- Si2Ge3C (Imm2, no. 44): MS-B86bl volume 18.0 Å³ per atom
- Cu2SiSe3 (Imm2, no. 44): optB88-vdW volume 21.8 Å³ per atom
- V2Pt (Fmmm): PET-OMat-S (machine-learned potential) volume 14.2 Å³ per atom
- Ti4VIr3 (I4/mmm, no. 139): DFT (r2SCAN) volume 14.7 Å³ per atom
- TiW2Co (Imm2): DFT (PBEsol) volume 14.3 Å³ per atom
- Ba2HgSOBr2 (Cm, no. 8): mBEEF volume 32.6 Å³ per atom
- Nb2C (P-3m1), +1.6% biaxial strain in the (10-10) plane: DFT (PBEsol) volume 14.0 Å³ per atom
- ZrSe2 (R-3m), at 3 GPa: CHGNet 0.3.0+D3(BJ) (machine-learned potential) volume 23.1 Å³ per atom
- Mg2Pb3S3Se2 (R-3m), -2% biaxial strain in the (10-10) plane: hybrid DFT (HSE06) volume 23.5 Å³ per atom
- Cs3KAu2As2 (Pm, no. 6): DFT (r2SCAN) volume 35.5 Å³ per atom
- Al4P3Sb (Amm2): vdW-DF3-opt2 volume 22.7 Å³ per atom
- HgAlSeI (P3m1, no. 156): DFT (r2SCAN) volume 32.8 Å³ per atom